First-principles data

When Ba$_{4}$P$_{2}$O (Cmce) is calculated with r2SCAN+rVV10, the magnetization M is 0.00 μ_B/atom.
When a film of TaMoN(001) on TbNiSb(110) is calculated with r2SCAN+rVV10, the d$_{min}$ (film–substrate) is 1.92 Å and the interface dipole is -1.05 eV.